Computed values

amorphous indium-zinc oxide (1:3 In:Zn), O atom (neighbours Zn at 1.84 Å (which has 3 O), Zn at 2.01 Å (4 O), Zn at 2.08 Å (4 O), Zn at 2.35 Å (5 O); 3.54 Å from the defect) at an O vacancy (charge +2; the missing O was bonded to 1 In and 3 Zn; nearest metals In at 2.1 Å, Zn at 2.3 Å, Zn at 2.7 Å, Zn at 3.1 Å and Zn at 3.2 Å) / LAK with a full core hole on r2SCAN geometries (remark: such values missed their lab check; a learned potential made the glass) / ΔE_onset (O K-edge XAS, relative to the same atom without the defect) -0.48 eV / change in oxygen K-edge X-ray absorption centroid energy from that of the same atom without the defect -0.32 eV
gaseous TeEtF⁺, doublet, cation of: ethylfluorotellurium / ωB97X-D3(BJ) / Hirshfeld charge on Te 0.89 e / Hirshfeld fragment charge of C2H5 0.22 e / Hirshfeld charge on F -0.11 e / Hirshfeld spin population on the Te atom 0.86 / spin population (Hirshfeld) of the ethyl fragment 0.06 / Hirshfeld spin population on the F atom 0.08